formula & symmetry & system & method & V/N [Å³ per atom] \\
\hline
Ta2CN & P-62m & 2 + 2 superlattice & PBE & 11.9 \\